r²SCAN+rVV10 gives one Ar atom in ZrSiO4 in non-crystalline form (site of lowest insertion energy in one supercell, nearest atom of the unperturbed glass 2.42 Å from its center, tightest contact Ar–O 2.74 Å, thermal motion neglected) (remark: a learned potential made the glass) a maximum guest harmonic frequency in the frozen-host approximation of 200 1/cm, a 2nd highest harmonic frequency from the guest-only partial Hessian of 120 1/cm and a 3rd highest harmonic eigenfrequency of the guest with the glass immobilised of 90 1/cm. vdW-DF2 predicts that H2 on an otherwise clean Al(111) surface (adsorbed without dissociation, 0.91/nm²) (remark: the same calculation in r2SCAN+rVV10 missed its lab check) has an adsorption energy, defined as E(adsorbate/surface) − E(surface) − E(free adsorbate) of -0.05 eV. RPBE on r²SCAN geometries gives Nb on Co's site in CoSi2 (Fm-3m) (rich limits set by the pure elements or spontaneous vacancies, ignoring other compounds) (remark: not checked against measurements) a solution energy of Nb under Co-rich conditions, relative to bulk Nb of 2.53 eV and a solution energy of Nb under Si-rich conditions, relative to bulk Nb of 1.29 eV. PBEsol predicts that Pt_i in B4 zinc(II) oxide (at the energy minimum of the migration path) (remark: a rival form or path lies close; not checked against measurements) has a relaxation volume in charge state +1 with the Fermi level at the valence band maximum of 21.6 Å³ and an Ω_rel for q = +1 with E_F at the conduction-band minimum of 23.2 Å³. ωB97X-D3(BJ) predicts that the gas-phase complex formed between Al(CH3)3 and (CH3)2NNH2 before protolysis releases CH4 and leaves Al(CH3N(CH3)NH)(CH3)2 (in the singlet electronic state) has a relative entropy at 298 K and 1 bar (vs. separated reactants) of -180.0 J/(mol K) and a q_Hirshfeld (first reactant fragment) of -0.33 e. r²SCAN molecular dynamics gives the recoil ejection of Ga(OH) from the surface of OH/H-terminated GaAs(110) surface, with one OH atop every topmost Ga and one H atop every topmost As (Ga(OH) launched as a whole with 6.641 eV along the outward normal, its Ga having 3 bonds to surface As and lying 1.94 Å below the outermost atom, 1.35 nm² surface cell, T = 0 K, single trajectory) (remark: may be off, as the trajectory didn't conserve energy well) a restoring force on the Ga(OH) group at t = 167.8 fs of 0.38 eV/Å and a restoring force on the Ga(OH) group at t = 232.3 fs of 0.01 eV/Å. PBEsol on HSE06 geometries predicts that a complex of sulfur incorporated on the carbon sublattice and vanadium incorporated on the silicon sublattice in 4H-silicon carbide (4H polytype, charge 0, spin 3/2, on the quasi-cubic site of C and the quasi-cubic site of Si, about Cs symmetry, nucleus: V with 4 C at 2.02 to 2.49 Å and 1 S at 2.30 Å, part of the defect and with the most spin) (remark: not checked against measurements; the sign means little, as η is near 1) has a quadrupole coupling constant e²qQ/h for ⁵¹V of 6.45 MHz. r²SCAN + transition-state theory predicts that hydrogen interstitial defect in a-Ga-Zn-O, Ga/Zn = 2/1 (168-atom cell, configuration 1) (remark: a learned potential made the glass; the activation energy is too high, to judge by measurements) has a log10 of the defect diffusion coefficient in cm²/s for charge state +1 at 100 °C of -15.7 and a log10 of the defect diffusion coefficient in cm²/s for charge state +1 at 200 °C of -12.7. RPBE//rev-vdW-DF2 predicts that the reaction NiH(tmeda)Cl* + H* → Ni(tmeda)Cl* + H2* on Al-terminated NiAl(100) (tmeda: tetramethylethylenediamine) (remark: the saddle has no imaginary mode on a rigid slab) has an activation energy E_a (reference: reactants adsorbed separately) of 1.58 eV. transition-state theory with Eckart tunneling on CCSD(T)//ωB97X-D3(BJ) predicts that the gas-phase ligand exchange NiCl2 + HN(CH3)2 → Ni(N(CH3)2)Cl + HCl (remark: the same calculation in ωB97M-V missed its lab check on rates; the pair may be trapped as a complex; its basis overbinds saddles with such heavy atoms, so the barrier is probably too low) has a log10 of the high-pressure-limit rate constant (cm³ molecule⁻¹ s⁻¹) at 100 °C of -19.3, a log10 of the high-pressure-limit rate constant (cm³ molecule⁻¹ s⁻¹) at 200 °C of -18.0, a log10 of the high-pressure-limit rate constant (cm³ molecule⁻¹ s⁻¹) at 300 °C of -17.1 and a log10 of the high-pressure-limit rate constant (cm³ molecule⁻¹ s⁻¹) at 400 °C of -16.4. r²SCAN gives an O atom (bonded to 3 In and 1 Ga; 2.94 Å from the defect) at an O vacancy (charge +2; the missing O was bonded to 3 In and 1 Ga; nearest metals In at 2.1 Å, Ga at 2.4 Å, In at 2.5 Å, In at 2.7 Å and Ga at 3.3 Å) in In-Ga-O in the amorphous phase (In:Ga at. ratio 3:1) (remark: such values missed their lab check; a learned potential made the glass) a C_Q(¹⁷O) of 1.92 MHz and a quadrupolar asymmetry parameter η_Q of 0.60. r²SCAN predicts that an In atom (bonded to 5 O; 2.68 Å from the defect) at an O vacancy holding one H (charge +1; as H on metal; the missing O was bonded to 3 In and 1 Zn; nearest metals In at 2.0 Å, Zn at 2.2 Å, In at 2.2 Å, In at 2.7 Å and Zn at 3.3 Å) in In-Zn-O in the amorphous phase (In:Zn at. ratio 2:1) (remark: such values missed their lab check, which had only other elements; a learned potential made the glass) has a ¹¹⁵In quadrupole coupling C_Q (eQV_zz/h) of 136 MHz and a quadrupolar asymmetry parameter η_Q of 0.83. r²SCAN on HSE06 geometries predicts that a nearest-neighbor B_Mg–Sc_Mg pair in B1 magnesia (charge -1, spin 1/2, about Cs symmetry, nucleus: B with 1 O at 1.37 Å, 2 Mg at 2.33 Å and 1 Sc at 2.38 Å, part of the defect and with the most spin) (remark: in a test radical the isotropic part was over 25% off the all-electron value) has a ¹¹B isotropic HFCC of 287 MHz and a dipolar hyperfine coupling T of ¹¹B (A∥ = a_iso + 2T) of 38.3 MHz. LAK on r²SCAN geometries gives an O atom (bonded to 2 In and 1 Zn; 3.45 Å from the defect) at an O vacancy with one H 3.2 Å away (charge -1; as H on metal; the missing O was bonded to 3 In and 1 Ga; the metals nearest to the vacant site are Zn at 1.4 Å, In at 1.8 Å, In at 2.3 Å, Ga at 3.0 Å and Ga at 3.5 Å) in low-density amorphous InGaZnO4 (5.53 g/cm³) (remark: such values missed their lab check; a learned potential made the glass; metals trap two of the electrons, and in HSE06 such forms are almost never as stable as charge +1; includes a lasting rearrangement of the glass) a C_Q(¹⁷O) of 4.19 MHz. rev-vdW-DF2//r²SCAN+rVV10 predicts that HBr on the α-quartz SiO2(10-10) surface with a vicinal silanol density of 7.6 per nm² (adsorbed without dissociation, 0.76/nm²) (remark: the same calculation in r2SCAN+rVV10 missed its lab check) has an adsorption energy, defined as E(adsorbate/surface) − E(surface) − E(free adsorbate) of -0.32 eV. rev-vdW-DF2 gives an adlayer of dmap on Al-terminated Ni2Al3(10-11) (1.93 nm² cell, dmap: 1-dimethylamino-2-propoxide) (remark: a forced packing, past saturation) an electron work function at a surface coverage of 4.7 nm⁻² of 2.93 eV and a mean net charge per adsorbate from Bader analysis, coverage 4.7 per nm² of -0.90 e. ωB97M-V//ωB97X-D3(BJ) gives the product complex of the gas-phase silylation InF3 + Si2Cl6 → In(SiCl3)F2 + SiCl3F (singlet) (remark: not checked against measurements) a H(298 K) − ΣH(free reactants, 298 K) of -185.3 kJ mol⁻¹. PBEsol gives P diffusion in bulk fcc Ir (remark: the same calculation in r2SCAN missed its lab check) an activation enthalpy of diffusion, including any defect formation enthalpy of 2.59 eV. PBEsol ΔSCF on r²SCAN geometries gives a nearest-neighbor Be_Ga–Sn_Ga pair in wurtzite gallium(III) nitride (charge 0, atom: Sn with 4 N at 2.03 to 2.08 Å, part of the defect) (remark: such values missed their lab check, which had only other elements) a Sn 3d core-level binding energy shift relative to substitutional Sn on the Ga site in charge state +1 of -0.47 eV. r²SCAN+rVV10 gives N2/a-HfO2 (6.7 F nm⁻²) (adsorbed without dissociation, 0.84/nm²) (remark: one small patch, and a learned potential made the glass; the surface is metastable, as it has a lower form) a length of the shortest adsorbate-to-surface N-Hf bond of 2.53 Å and a largest adsorption-induced change in N-N bond length of -0.002 Å. harmonic transition-state theory on r²SCAN+rVV10//rev-vdW-DF2 predicts that the reaction Rh(acac)(cod)* → Rh(CH3C(O)CHC(CH2)O)(cod)* + H* on Rh(211) precovered with 7.9 O per nm² (1.78 nm² cell, acac: acetylacetonate, cod: 1,5-cyclooctadiene) (remark: the same calculation in rev-vdW-DF2 missed its lab check on clean surfaces' barriers; the slab's lower magnetic state isn't used; may be too fast, as any rise to the separated fragments isn't counted) has a log10 of the reactive sticking probability at 300 °C, assuming no blocking by the layer of -0.7. LAK on r²SCAN geometries predicts that a Zn atom (bonded to 5 O; 3.33 Å from the defect) at interstitial H (charge -1; as H on metal; nearest metals Zn at 1.6 Å, Zn at 1.7 Å, In at 2.9 Å, In at 2.9 Å and Zn at 3.0 Å) in a-InGaZnO (In:Ga:Zn = 1:1:4) (remark: such values missed their lab check; a learned potential made the glass; usually not the lowest form at this charge) has a nuclear quadrupole coupling constant C_Q of ⁶⁷Zn of -8.6 MHz. r²SCAN gives Cl_O in cuprite dicopper oxide (total magnetic moment 1 μB for q = 0 and 0 μB for q = -1, metastable configuration at q = -1) (remark: it has rearranged away from the named sites; one charge is never the lowest (negative U); such energies were too low in their lab check) an E_abs for electron photoemission to the conduction band from q = -1 (vertical) of 0.31 eV, a photon energy of vertical emission on hole capture at charge -1, if radiative of 0.48 eV and a vertical photoionization energy for hole emission from charge state 0 of 0.77 eV. rev-vdW-DF2 gives SiCl4 adsorbed on Si-terminated PtSi(011) (axes b < a < c) precovered with 10.1 Pt per nm² (1.58 nm² cell) a d(Cl_ads–Pt_surf), shortest of 2.62 Å and a longest Cl-Si bond length in the adsorbate of 2.08 Å. RPBE//rev-vdW-DF2 gives MoO(OH)Br2 adsorbed on the (110) facet of Mo5Si3 with Si as the terminating layer (remark: the same calculation in rev-vdW-DF2 missed its lab check; some starts fell apart, so it may be short-lived) an E_f (vs. Mo(s), HBr(g), H2O(g), H2(g)) of -2.61 eV. ωB97M-V/SMD//B3LYP-D4 predicts that water attack facilitated by H3PO4(aq) on the SiN_x model cluster Si(NH2)3-N(SiH3)2 with rupture of the Si–N bond (1 M etchant, 3 more waters treated explicitly, associative channel) (remark: this method missed its lab check; probably overstates the barrier, as another protonated group would leave first; another of the molecules may react from a side branch more easily; ωB97M-V's Si-N barriers are far below those from measured etch rates) has a contribution of implicit solvation to the free energy of activation at 25 °C of -130.9 kJ mol⁻¹, a zero-point vibrational energy (ZPVE) contribution to the Gibbs energy of activation at 25 °C of -1.9 kJ mol⁻¹, a thermal enthalpy contribution to ΔG‡ at 25 °C of -1.8 kJ mol⁻¹ and a −TΔS contribution to ΔG‡ at 25 °C of 3.8 kJ mol⁻¹. ωB97X-D3(BJ) gives the precursor complex in the gas-phase ligand metathesis of RuH2Cl2 with AlH3 giving RuH3Cl and AlH2Cl (spin triplet) a Mayer bond order of the additional H–Al bond between the two reactants of 0.42, a q_Hirshfeld (first reactant fragment) of -0.23 e and a summed atomic spin populations Σρ_spin of the reactant 1 fragment of 1.84. HSE06 predicts that Ir_As in monoclinic arsenic(III) selenide (4e site, 3-fold Se coordination, ⟨d⟩ = 2.43 Å) (remark: a lower state may be missing; a charge may not be stable; a further charge may be stable) has a most positive stable charge of 2 e and a lowest charge state that is stable of -3 e. PBEsol on HSE06 geometries predicts that a nearest-neighbor N_O–Vac_Al pair in theta-aluminium oxide (charge +1, spin 1/2, on the Al site with 4 O at a mean 1.77 Å and the O site with 3 Al at a mean 1.83 Å, about C1 symmetry, nucleus: Al with 6 O at 1.83 to 2.00 Å, 2.7 Å from the atom with the most spin) has a ²⁷Al quadrupolar coupling constant of 3.53 MHz and a N↑ − N↓ in the atom's Voronoi cell of 0.017 electrons. LAK on r²SCAN geometries gives a Ga atom (bonded to 4 O at 1.78 to 1.94 Å) in amorphous In-Ga-Zn oxide (In:Ga:Zn = 1:4:1) (defect-free, quenched sample 6) (remark: such values missed their lab check; a learned potential made the glass) a nuclear quadrupole coupling constant C_Q of ⁷¹Ga of 24.2 MHz. LAK on r²SCAN geometries predicts that a Zn atom (bonded to 4 O at 1.92 to 1.99 Å) in Ga-Zn-O in the amorphous phase (Ga:Zn at. ratio 1:1) (no defects, quench #5) (remark: such values missed their lab check; a learned potential made the glass) has a nuclear quadrupole coupling constant C_Q of ⁶⁷Zn of 20.5 MHz. PBEsol ΔSCF on r²SCAN geometries gives a nearest-neighbor Hf_Zr–Mg_Zr pair in monoclinic zirconium oxide (charge -2, atom: Mg with 7 O at 2.02 to 2.52 Å, part of the defect) (remark: such values missed their lab check, which had only other elements; the frozen core may make Mg's shifts 10 to 20% too large) a Mg 2p core-level binding energy shift relative to substitutional Mg on the Zr site in charge state -2 of 0.02 eV.